DFT results

monoclinic C₁₄H₁₂O₆S₃ [C2/c, no. 15] | HSE06 | theoretical band gap: 2.5 eV
Cu4GeP8 [I41/a] | HSE06 | theoretical band gap: 1.9 eV
monoclinic Bi₂O₄Yb [P2₁/m, no. 11] | HSE06 | theoretical band gap: 0.0 eV
rhombohedral Cu₂Pt₇Y₃ [R3̄m, no. 166] | r2SCAN | theoretical band gap: 0.0 eV
Cs2CoNbS4 [P-1] | HSE06 | theoretical band gap: 2.5 eV
orthorhombic FeMgO₄Sc [Imma, no. 74] | HSE06 | theoretical band gap: 4.2 eV
LT-Mo₂O₈Zr | GW (G0W0@r²SCAN) | theoretical band gap: 5.4 eV
orthorhombic O₅W₂ [Cmmm, no. 65] | r²SCAN+U | theoretical band gap: 0.0 eV